* trigonal Tl2NiPd3Se6 (thallium nickel palladium selenide) (P-3m1): r2SCAN meta-GGA field gradient Vzz (Se) -6.07 ×10²¹ V/m², field gradient's asymmetry (Se) 0.05
* tetragonal ZnYAsO (P4/nmm): r2SCAN meta-GGA field gradient Vzz (As) 1.90 ×10²¹ V/m², field gradient's asymmetry (As) 0.00, quadrupole coupling size (As) 14.3 MHz, highest NQR line (As) 7.16 MHz, field gradient Vzz (O) 0.55 ×10²¹ V/m², field gradient's asymmetry (O) 0.00
* Nb4Cr3Ru (Pmmm): r2SCAN meta-GGA field gradient Vzz (Ru) 4.57 ×10²¹ V/m², field gradient's asymmetry (Ru) 0.05, quadrupole coupling size (Ru) 50.9 MHz, highest NQR line (Ru) 15.3 MHz
* rhombohedral Cs3Rb4NaI8 (cesium rubidium sodium iodide) (R-3m): r2SCAN+rVV10 field gradient Vzz (Cs) 2.23 ×10²¹ V/m², field gradient's asymmetry (Cs) 0.62, quadrupole coupling size (Cs) 0.185 MHz, highest NQR line (Cs) 0.038 MHz, field gradient Vzz (Na) -0.072 ×10²¹ V/m², field gradient's asymmetry (Na) 0.01
* orthorhombic La-Co-Zn compound La3Co3Zn (Cmcm): r2SCAN meta-GGA field gradient Vzz (Zn) -6.65 ×10²¹ V/m², field gradient's asymmetry (Zn) 0.42, quadrupole coupling size (Zn) 19.6 MHz, highest NQR line (Zn) 5.70 MHz
* rhombohedral Na6NpO6 (sodium neptunium oxide) (R-3): r2SCAN+U field gradient Vzz (Na) -1.57 ×10²¹ V/m², field gradient's asymmetry (Na) 0.82, quadrupole coupling size (Na) 3.95 MHz, highest NQR line (Na) 2.19 MHz, field gradient Vzz (O) 2.62 ×10²¹ V/m², field gradient's asymmetry (O) 0.47
* monoclinic Ag3O8C2 (P2_1/c): r2SCAN meta-GGA field gradient Vzz (C) 2.63 ×10²¹ V/m², field gradient's asymmetry (C) 0.17
* NiVO4 (C2/m): r2SCAN+U field gradient Vzz (Ni) -2.90 ×10²¹ V/m², field gradient's asymmetry (Ni) 0.19, quadrupole coupling size (Ni) 11.4 MHz, highest NQR line (Ni) 5.71 MHz, field gradient Vzz (V) -3.11 ×10²¹ V/m², field gradient's asymmetry (V) 0.33